We ran r2SCAN+rVV10 on Ac1 Br6 K2 Na1 (space group P2₁/c, monoclinic) and found that its average QTAIM charge of K is 0.86 e, its average QTAIM charge of Na is 0.88 e, its average QTAIM charge of Ac is 2.16 e and its average QTAIM charge of Br is -0.79 e.

When I6 Pa1 Rb1 (space group C2/m, monoclinic) is calculated with r2SCAN+rVV10, the occupation n_4p per Rb atom is 6.0, the mean energy of the filled rubidium 4p states measured from the valence band edge is -10.65 eV, the occupation n_6d per Pa atom is 2.8, the occupation n_5f per Pa atom is 1.7, the mean energy of the filled protactinium 5f states measured from the valence band edge is -1.15 eV and the occupation n_5p per I atom is 5.2.

We ran r2SCAN+rVV10 on C₁₂H₁₈N₄O₂ (space group C2/c, monoclinic) and found that its electron DOS mass mde is 3.7 mₑ, its 300 K effective density of conduction-band states NC is 1.8e+20 cm^-3, its gap to the next-higher conduction band is 0.10 eV, its hole mass is 9.0 mₑ, its hole density-of-states effective mass is 10 mₑ and its valence band effective density of states Nv at 300 K is 8.4e+20 cm^-3.

When BaCo4Sb12 (space group Im-3) is calculated with r2SCAN, the dNN(Co–Sb) is 2.58 Å and the dNN(Ba–Sb) is 3.47 Å.

We ran r2SCAN on Bi1 Ca12 Pd6 (space group Im3̄, cubic) and found that its EFG Vzz (Ca) is 1.15 ×10²¹ V/m², its Ca quadrupolar asymmetry parameter ηQ is 0.83, its modulus of the calcium nuclear quadrupole coupling e²Qq/h is 1.13 MHz, its maximum calcium nuclear quadrupole resonance (NQR) frequency is 0.224 MHz, its EFG Vzz (Pd) is 6.24 ×10²¹ V/m² and its Pd quadrupolar asymmetry parameter ηQ is 0.40.

When Au1 Ga1 Np1 (space group P6₃/mmc, hexagonal) is calculated with r2SCAN, the occupation n_6d per Np atom is 2.3, the EF-referenced center of mass of the occupied Np 6d partial DOS is -3.03 eV, the occupation n_5f per Np atom is 4.2, the EF-referenced center of mass of the occupied Np 5f partial DOS is -1.00 eV, the occupation n_5d per Au atom is 9.4 and the EF-referenced center of mass of the occupied Au 5d partial DOS is -5.26 eV.

We ran r2SCAN on Ba2 Cs1 F9 Zn2 (space group R3m, rhombohedral) and found that its ΔHf is -3.34 eV/atom.

We ran r2SCAN+U on Cr1 F9 Tl3 Zn2 (space group C2/m, monoclinic) and found that its effective mass of electrons is 0.93 mₑ.